## SiGe (Amm2, No. 38), +1.5% [100]/[001] shear strain
HSE06 results
theoretical bandgap: 0.92 eV
experiment: Si0.5Ge0.5 (alloy, amorphous): optical gap 1.43 eV (film, hydrogenated a-Si,Ge:H, about 50 at.% Ge, magnetron sputtered, Tauc plot)

## LaNi3Cu2 (P6/mmm, No. 191), ε_biax = -2.4% in the (0001) plane
optB88-vdW results
theoretical bandgap: 0.00 eV
experiment: unstrained LaNi3Cu2 (Haucke compound, P6/mmm): band gap 0 eV (a metal, no gap)

## Sc2MgZn (P4/mmm, No. 123)
vdW-DF3-opt1 results
theoretical bandgap: 0.00 eV

## AlSiAs (Cm, No. 8)
HSE06 results
theoretical bandgap: 1.66 eV

## KRbLiVTe4 (I-4)
r²SCANh results
theoretical bandgap: 1.43 eV

## TaSbO (P2_1/c, No. 14)
PBEsol results
theoretical bandgap: 0.00 eV

## TaRu3B (Pm-3m, No. 221)
LDA results
theoretical bandgap: 0.00 eV

## ZrCoBi (F-43m)
PBEsol+U results
theoretical bandgap: 0.90 eV

## In3AlSb4 (I-42m, No. 121)
B3LYP results
theoretical bandgap: 1.07 eV

## WMo2SSe5 (Cm, No. 8)
r²SCAN+rVV10+SOC results
theoretical bandgap: 0.97 eV

## V3S5Se (P3m1, No. 156), in the unit cell of Mo3S5Se
rVV10 results
theoretical bandgap: 0.00 eV

## YNi4Cu (F-43m)
HISS results
theoretical bandgap: 0.00 eV